First-principles data

When tetragonal Co3Ni2 (P4/mmm) is calculated with BEEF-vdW, the magnetic moment per atom is 1.27 μB/atom. In the lab, Co0.6Ni0.4 (alloy, Fm-3m) shows a saturation moment per atom of 1.33 μB.